DFT results

crystal, space group, case, theory, remark, mean electron mass [m_e]
GeBiSbS4, R3m, ε_biax = +1% in the (0001) plane, revTPSS, doubtful: the gap is so narrow that the bands may be inverted, 0.75
ordered Cd0.75Zn0.25Se, P21, -, r²SCAN+D4, -, 0.10